Simulation summary

Formula	Case	Theory	Remark	Result
monoclinic HfO2 (-111) slab, initially bare and then modified by exchanging O for 2 Cl (3.1 per nm²)	recoil ejection of Hf from the surface, kick along the outward normal to Hf, 5 Hf-O and 1 Hf-Cl bonds to the surface, 2.63 Å below the highest atom, 1.31 nm² cell at 0 K, one trajectory at 22.56 eV recoil	r2SCAN molecular dynamics	may be off, as the trajectory didn't conserve energy well	gain in potential energy (at 10.41 fs) 1.85 eV; gain in potential energy (at 22.27 fs) 4.75 eV; gain in potential energy (at 35.43 fs) 6.42 eV; gain in potential energy (at 47.62 fs) 8.44 eV; gain in potential energy (at 64.22 fs) 10.97 eV; gain in potential energy (at 85.56 fs) 13.49 eV
gaseous C6H5F	name: fluorobenzene	binary-encounter-Bethe (BEB) theory on G0W0 levels//ωB97X-D3(BJ)	not checked against measurements	electron-impact ionization rate coefficient (Maxwellian electrons, kT = 2 eV) 3.7e-16 m³/s; electron-impact ionization rate coefficient (Maxwellian electrons, kT = 3 eV) 2.8e-15 m³/s; electron-impact ionization rate coefficient (Maxwellian electrons, kT = 5 eV) 1.8e-14 m³/s; electron-impact ionization rate coefficient (Maxwellian electrons, kT = 10 eV) 9.3e-14 m³/s